Computed values

At the r²SCAN+D4 level, a neutral missing Cl atom ($\mathrm{V_{Cl}}$) in RbCaCl$_{3}$ [R3c, rhombohedral] (vs. pure elements, 30 atoms/cell) shows an E$_{form}$ of 4.9 eV.
At the MACE-MPA-0 (machine-learned potential) level, Ba$_{2}$PtPdGa$_{6}$ [R-3m, rhombohedral] shows an average volume per atom of 23 Å³/atom.
According to HISS+SOC, the (010) surface plane of Cs$_{2}$AgNbS$_{4}$ [Fddd, orthorhombic] (film 17.6 angstroms in thickness) has a computed direct band gap of 3.041 eV.
At the optPBE-vdW level, Ba8Ir4Cu3Au [R3m] (remark: doubtful: it includes the strain energy of another functional's geometry) shows an excess enthalpy over a mechanical mixture of R3m Ba$_{2}$IrCu and R3m Ba$_{2}$IrAu of 0.366 meV atom⁻¹.
At the r²SCAN+SOC level, the (10-10) surface of ZrCu2Sn [P63/mmc] (11.1 Å film) (remark: doubtful: it includes the strain energy of another functional's geometry) shows a surface energy of 1.9 J/m2.
According to r2SCAN, neutral Cr on the S site ($\mathrm{Cr_{S}}$) (next to 3 Cr and 1 Zn) in Cr$_{4}$AgZnS$_{8}$ [I-4m2, tetragonal] (vs. pure elements, 28 atoms/cell) (remark: doubtful: it includes the strain energy of another functional's geometry) has an E$_{form}$ of 3.0 eV.
According to r2SCAN, the (101) surface of BaSr2Sc2O6 [I4/mmm] (8.0 Å film) has an EA of 1.3 eV.
According to LDA, O-site S ($\mathrm{S_{O}}$) (3-fold site) in M-type LuTaO$_{4}$ (1 out of 16) (remark: doubtful: it includes the strain energy of another functional's geometry) has a substitution energy of 4.8 eV.
According to r2SCAN, the (100) surface plane of YMoO$_{3}$ [Pnma, orthorhombic] (film 5.9 angstroms in thickness) (remark: not the ground state; doubtful: the cell's symmetry or starting geometry may have kept it from a lower structure) has a magnetic moment per atom of 0.2 μB per atom.
At the r2SCAN level, a (001)-oriented film of Mn$_{2}$Zn$_{5}$ (~10 Å thick ({11-23} of the parent hexagonal lattice), outermost Mn replaced by Cr) shows an average DOS within approximately ±0.2 eV of the Fermi level of 0.459 states/eV per atom, a spin polarization around the Fermi energy of -22.83 % and a largest single-site spin moment (m$_{max}$) of 4.045 μB.
At the HISS+SOC level, the (100) surface plane of Ag$_{2}$Sn [I4/mmm, tetragonal] (film 9.1 angstroms in thickness) shows an average DOS within approximately ±0.2 eV of the Fermi level of 0.249 states/eV per atom.
According to MS1, a neutral missing O atom ($\mathrm{V_{O}}$) (site 1 of 5) in ErAgW$_{2}$O$_{8}$ [C2/m, monoclinic] (vs. pure elements, 24 atoms/cell) (remark: doubtful: it includes the strain energy of another functional's geometry) has an E$_{form}$ of 3.8 eV.